| Crystal | Symmetry | Functional | ΔE_f [eV atom⁻¹] |
|---|---|---|---|
| Cu₄NaTe₃ | P-6m2 | r2SCAN | -0.26 |
| GePtTb | Imm2 | PBE | -1.13 |